{"compound": "gaseous ZrCpCl3", "system": "name: trichloro(cyclopentadienyl)zirconium", "method": "ωB97X-D3(BJ)", "minimum center–ligand bond length r(Zr–C) [angstrom]": 2.472, "longest Zr–C distance from the central atom to a ligand [angstrom]": 2.483, "central atom–ligand distance d(Zr–Cl) [angstrom]": 2.350, "Cl–Zr–Cl valence angle [degrees]": 106, "angle between the Zr–Cl bond and the Zr–Cp centroid vector [degrees]": 113}
{"compound": "TaN", "space_group": "P-62m", "system": "Cl trapped at a vacancy of N, Cl next to 5 Ta and 4 N", "method": "DFT (r2SCAN)", "d_min(Cl-Ta) [angstrom]": 2.23, "d_min(Cl-N) [angstrom]": 2.78, "distance from Cl to the nearest ideal N lattice site (vacant) [angstrom]": 0.13}
{"compound": "scandium trialuminide", "space_group": "#221", "system": "bound H–vacancy pair, with the vacancy on the Sc site,, H adjacent to 4 Al and 1 Sc", "method": "DFT (r2SCAN)", "remark": "not checked against measurements", "interstitial H–vacancy binding energy without zero-point correction (positive = attractive) [eV]": 0.15, "E_bind(H_i–vacancy) incl. ZPE (attraction positive) [eV]": 0.20}
{"compound": "Pca2₁ Hf0.5Zr0.5O2 with 18.8% Y on cation sites, compensated by vacancies on 4.69% of O sites", "system": "zero external stress, random alloy modelled by one Hf13Zr13Y6O61 SQS", "method": "r2SCAN+rVV10", "remark": "the polar phase is strongly distorted; a more distorted form of the stress-free polar phase is lower", "mean Born dynamical charge of Y [e]": 3.94, "mean Born dynamical charge of Hf [e]": 5.11, "mean Born dynamical charge of Zr [e]": 5.26, "mean Born dynamical charge of O [e]": -2.60}
{"compound": "amorphous In-Ga-Zn oxide (In:Ga:Zn = 1:3:6)", "system": "Ga atom (bonded to 4 O; 2.92 Å from the defect) at an O vacancy holding one H (charge +1; as H on metal; the missing O was bonded to 1 In, 2 Ga and 1 Zn; nearest metals Ga at 1.8 Å, Zn at 1.9 Å, In at 2.6 Å, Ga at 2.9 Å and Ga at 3.3 Å)", "method": "DFT (r2SCAN)", "remark": "such values missed their lab check; a learned potential made the glass; includes a lasting rearrangement of the glass", "⁷¹Ga C_Q [MHz]": 20.2, "asymmetry parameter of the nuclear quadrupole interaction": 0.81}
{"compound": "cubic zinc-blende Al0.83Sc0.17N with 8.33% of the cations substituted by Lu", "system": "zero external stress, random alloy modelled by one Al36Sc8Lu4N48 SQS", "method": "DFT (LDA)", "remark": "not checked against measurements", "unit-cell edge length a [angstrom]": 4.476}
{"compound": "indium phosphide", "system": "diffusion of the Ge(In)-v(In) complex, path: the lowest for long-range travel, charge -2", "method": "hybrid DFT (HSE06)", "migration barrier E_m [eV]": 2.73}
{"compound": "amorphous HfO2 with 6.7 OH groups/nm²", "system": "C atom (bonded to 2 H, O and C; one of 4 alike) of intact adsorbed Si(OEt)4, coverage = 0.84/nm2", "method": "PBEsol ΔSCF on r2SCAN+rVV10 geometries", "remark": "its lab check passed, but had no case like this; one small patch, and a learned potential made the glass; a bond of the surface opens", "C 1s XPS peak position on a binding-energy scale zeroed at the adsorbate-free surface's vacuum level and calibrated with one measured line [eV]": 291.04}
{"compound": "BCC W asymmetric tilt GB (Σ3, GB planes (22-1)/(001), tilt axis [1-10])", "method": "RPBE", "remark": "the same calculation in r2SCAN missed its lab check", "grain boundary energy per unit area [J m⁻²]": 1.569}
{"compound": "amorphous SiO2 with 4.1 OH/nm²", "system": "reaction [C5H13O2Si]* + Ru(chd)(CO)3 → [C5H13O2Si]Ru(chd)(CO)2* + CO (Ru(chd)(CO)3 = tricarbonyl(1,3-cyclohexadiene)ruthenium) at a full inhibitor layer of trimethoxy(propyl)silane (bound by Si(nPr)(OMe)3 + H* → SiC5H13O2* + CH4O; 2.8 per nm²), 1.45 nm² supercell, gas pressure 10 Pa", "method": "transition-state theory on rev-vdW-DF2//r2SCAN+rVV10", "remark": "not checked against measurements; an unconfirmed saddle; one patch of a glass that a learned potential made; the slab has a lower form; with estimated vibrations", "Arrhenius activation energy E_a with the adsorbed state as initial state, T = 250 °C [eV]": 2.02, "log10[k(250 °C)/s⁻¹] for the adsorbed precursor state reacting": -5.5, "log10(k_−1/s⁻¹) for the reverse step at 250 °C": 8.3, "lg of the reactive collision probability at the surface at 250 °C": -19.6}
{"compound": "H-passivated Ge(100)-2×1 surface with H–Ge–Ge–H dimers", "system": "ordered monolayer of the alkyne C6H10 (Ge-H* + R-C≡CH → Ge-CH=CHR*, R = butyl), surface density 3.13 molecules per nm², 1 in each cell", "method": "BEEF-vdW on rev-vdW-DF2 geometries", "remark": "this kind of calculation missed its lab check; such changes were mostly too negative", "work function change upon coating (vacuum level shift, no band bending) [eV]": -0.81}
{"compound": "decomposition of the AlF adsorbate to Al and F adatoms on rhodium (211)", "method": "r2SCAN+rVV10//rev-vdW-DF2", "remark": "this method puts whole depositions too far uphill; the slab's lower magnetic state isn't used", "reaction energy for separately adsorbed reactants and products [eV]": 1.23}
{"compound": "non-crystalline In–Ga–Zn oxide with [In]:[Ga]:[Zn] = 1:1:2", "system": "O atom (neighbours Ga at 1.81 Å (which has 4 O), Zn at 2.04 Å (4 O), Zn at 2.14 Å (4 O), In at 2.15 Å (6 O); 2.49 Å from the defect) at interstitial H (charge -1; as H on metal; nearest metals Zn at 1.7 Å, Zn at 1.7 Å, Ga at 2.5 Å, Zn at 3.0 Å and Ga at 3.2 Å)", "method": "HSE06 ΔSCF on r2SCAN geometries", "remark": "not checked against measurements; a learned potential made the glass; usually not the lowest form at this charge; without the cell's charged background, about 0.2 eV higher per unit of positive charge", "O 1s XPS binding energy shift vs. the mean over O atoms in the defect-free film [eV]": -0.16}
{"compound": "Si3Ge (P-4m2) with Ga on 1.04% of the Si sites (3.8×10²⁰ cm⁻³)", "system": "ordered alloy, periodic array of neutral dopants, site beside 2 Si and 2 Ge, at the undoped r2SCAN lattice, site symmetry mm2, no spin-orbit coupling", "method": "DFT (r2SCAN)", "remark": "not checked against measurements; another form is close in energy, and other methods may prefer it", "VBM shift upon doping, with host-core alignment [eV]": 0.076, "spectral weight retained by the valence band edge [%]": 94, "Ga contribution to the valence band maximum [%]": 3.1, "energy shift of the bottom of the conduction band on doping, with the cores of the host atoms lined up [eV]": 0.029, "retained spectral weight at the conduction band minimum (CBM) [%]": 99, "Ga contribution to the conduction band minimum [%]": 0.5}
{"compound": "niobium nitride", "space_group": "#187", "system": "bound H–vacancy pair, with the vacancy on the Nb site,, H with 2 Nb and 4 N neighbors, including Nb vacancy formation, chemical potentials from gaseous H2 for H and the pure element for Nb", "method": "PBEsol on rescaled r2SCAN geometries", "remark": "not checked against measurements", "solution energy without ZPE correction [eV]": 3.58, "solution energy E_sol with r²SCAN ZPE [eV]": 3.70}
{"compound": "bare, unpassivated (110) RuAl", "system": "surface Ru atom (bonded to H, 6 Al and 4 Ru, and to S of the adsorbate; 0.1 Å above the adsorbate-free surface's top heavy atom; one of 2 alike) beside reacted H2S (split into S (on Al and Ru) and 2 × H (on Ru)), coverage = 1.00/nm2", "method": "r2SCAN on r2SCAN+rVV10 geometries", "remark": "other products may be lower", "ground-state q_Bader(Ru) [e]": -1.21, "q_Bader(Ru) with the core hole (hole charge included) [e]": -1.18}
{"compound": "indium gallium oxide (amorphous, 1 In per 1 Ga)", "system": "Ga atom (with a share of the trapped electrons; neighbours O at 1.84, 1.94, 2.04 and 2.12 Å; nearest metal In at 2.76 Å; 1.73 Å from the defect) at an O vacancy (charge 0; the missing O was bonded to 3 In and 1 Ga; nearest metals Ga at 1.7 Å, In at 2.0 Å, In at 2.5 Å, In at 2.7 Å and In at 3.2 Å)", "method": "LAK on r2SCAN geometries", "remark": "such values missed their lab check; a learned potential made the glass; it may ionize in a larger cell", "⁷¹Ga C_Q [MHz]": 14.0, "asymmetry parameter of the nuclear quadrupole interaction": 0.45}
{"compound": "clean (0001) facet of Ru", "system": "tetrakis(dimethylamido)hafnium adsorbed on a full inhibitor layer of butylamine (bound by BuNH2 → C4H10N* + ½ H2; 2.5 per nm²), 1.57 nm² supercell, gas pressure 10 Pa", "method": "transition-state theory on optB88-vdW//r2SCAN+rVV10", "remark": "not checked against measurements; with estimated vibrations", "log₁₀ of the equilibrium fractional surface coverage of the undissociated molecule at 250 °C, reactions excluded": -4.3}
{"compound": "H atom transfer from adsorbed SiHF3 to the Si-terminated NiSi2(111) surface, leaving SiF3*", "method": "r2SCAN+rVV10//rev-vdW-DF2", "remark": "not checked against measurements", "reaction energy for separately adsorbed reactants and products [eV]": -0.80}
{"compound": "polar orthorhombic (Pca21) Hf0.5Zr0.5O2 with Mg on 3.12% of the cation sites and compensating vacancies on 1.56% of the O sites", "system": "(111) film at -2% biaxial strain, one quasi-random Zr16Hf15MgO63 cell, uniform polarization reversal with the polar and spacer layers swapping roles", "method": "r2SCAN+rVV10", "transition-state cell volume normalized per cation site [Å3]": 33.29, "computed VBM–CBM gap (at the transition state) [eV]": 4.30}
{"compound": "aluminum arsenide", "system": "substitutional Cl on the As site (Cl(As)), defects of charge +2 at 1 × 10²⁰ cm⁻³, no scattering by free electrons or holes", "method": "PBEsol (partly with r2SCAN force constants) + T-matrix and Boltzmann transport", "remark": "the same calculation in r2SCAN missed its lab check on dopants that give free carriers; rough, as an atom is too loosely held to be harmonic", "κ_lat at room temperature with the defects modeled as pure mass disorder [W/mK]": 54.0}
{"compound": "slab model of the monoclinic Hf0.5Zr0.5O2 (-111) surface (P21/c, free-standing, 6 cation layers)", "system": "Hf and Zr in alternate planes, bare, doped with 1 Si for Hf per 44 Å² cell, dopants in the second cation layer", "method": "r2SCAN on r2SCAN+rVV10 geometries", "remark": "the same calculation in r2SCAN+rVV10 missed its lab check", "energy of segregation from the middle of the slab (negative if exothermic) [eV per Si]": -0.019}
{"compound": "cleavage of the Si–H bond in the Si(GeH3)F2–H cluster model of SiGe by HF2⁻ in aqueous solution", "system": "3 added explicit waters, c(etchant) = 1 mol/L, along the associative path", "method": "ωB97M-V/SMD//B3LYP-D4", "remark": "this method missed its lab check", "ΔE_elec of the product complex vs. separated reactants [kJ/mol]": -152.7}
{"compound": "reaction Si(CH3)2(OCH(CH2N(CH3)2)(CH3))* → dmap* + Si(CH3)2* on Cu(111)", "system": "dmap: 1-dimethylamino-2-propoxide", "method": "harmonic transition-state theory on rev-vdW-DF2", "remark": "this method missed its lab check on barriers", "log10 of the forward rate coefficient in s⁻¹ at 200 °C": 1.6, "log10 of the forward rate coefficient in s⁻¹ at 300 °C": 3.6, "log10 of the forward rate coefficient in s⁻¹ at 400 °C": 5.1, "log10 of the reverse rate constant in s⁻¹ at 300 °C, per site at unit coverages": 8.8}
{"compound": "otherwise clean Si(001)-2×1", "system": "reaction Si2H5* → SiH(SiH3)* + H* (decomposition of an adsorbed fragment; the group's H moves to a surface Si atom that is two bonds from its site, and its Si atom bonds to a surface Si atom that is two bonds from its site) at the two atoms of one dimer (Si-Si2H5 and Si-H), 2.36 nm² cell", "method": "r2SCAN+rVV10", "remark": "a bare dimer is flat rather than buckled in some state; other bonds change too", "ZPVE correction to the activation barrier [eV]": -0.09, "change in the calculated reaction energy on including ZPE [eV]": 0.02}
{"compound": "InAl7N8", "space_group": "Cm", "system": "interstitial B, an ordered alloy, with chemical potentials relative to the elements of -2.55 eV for B", "method": "r2SCAN with HSE06 band edges", "remark": "a lower state may be missing; not checked against measurements", "E_f(q = +2, E_F = E_VBM) [eV]": 1.09, "E_f(q = +1, E_F = E_VBM) [eV]": 4.03, "E_f(q = 0, E_F = E_VBM) [eV]": 7.78, "E_f(q = -1, E_F = E_VBM) [eV]": 12.01, "E_f(q = -2, E_F = E_VBM) [eV]": 16.97}
{"compound": "the aqueous conversion of [Cd(C3H3N2)(H2O)5]⁺ (octahedral, singlet, ligand bound by 1 ring N) to [Cd(C3H3N2)(H2O)4]⁺ (trigonal bipyramidal, singlet, ligand bound by 1 ring N)", "system": "balanced by liquid water; ligand, in any protonation state: pyrazole", "method": "ωB97M-V/SMD//B3LYP-D4 with no outer waters", "remark": "not checked against measurements", "standard free energy change ΔG° at 25 °C [kJ/mol]": 4.9}
{"compound": "EtOH adsorbed on bare NiAl(110)", "system": "1.08 intact molecules per nm²", "method": "rev-vdW-DF2", "remark": "the same calculation in r2SCAN+rVV10 missed its lab check", "E_slab+ads − E_slab − E_ads,free [eV]": -0.78}
{"compound": "gaseous OsO⁺", "system": "sextet, cation of: osmium monoxide", "method": "PBE0-D3(BJ)//ωB97X-D3(BJ)", "remark": "the doublet is spin-contaminated, so the true gap may differ much; a ground state's spin is unsure", "electronic energy of the doublet state relative to the sextet state [eV]": 0.45}
{"compound": "slab model of the monoclinic ZrO2 (001) surface (P21/c, free-standing, 6 cation layers)", "system": "biaxial strain ε = -1.5%, bare surfaces", "method": "one-shot HSE06 on r2SCAN+rVV10 orbitals and geometries", "remark": "not checked against measurements; the k-mesh can miss a band edge", "E_ea relative to the bulk conduction-band edge (mean of both sides) [eV]": 3.16}
{"compound": "β-phase ZrF4(-111)", "system": "reaction Zr(CH3)3* + F* + CH4(g) → Zr(CH3)4* + HF(g) at a top Zr atom (originally bonded to 6 F), simulation cell with a 1.80 nm² cross-section parallel to the surface", "method": "RPBE//r2SCAN+rVV10", "remark": "not checked against measurements", "energy of reaction for ligand uptake [eV]": 2.53}
{"compound": "bare (0001) surface of α-Al2O3", "system": "I atom (in HfI3; bonded to Hf, and to Al of the surface; one of 3 alike) of reacted HfI4 (split into HfI3 (on Al and O) and I (on Al)), coverage = 0.73/nm2", "method": "HSE06 ΔSCF on r2SCAN+rVV10 geometries", "remark": "its lab check passed, but had no case like this; other products may be lower", "I 3d5/2 XPS peak position on a binding-energy scale zeroed at the adsorbate-free surface's vacuum level and calibrated with one measured line [eV]": 625.71}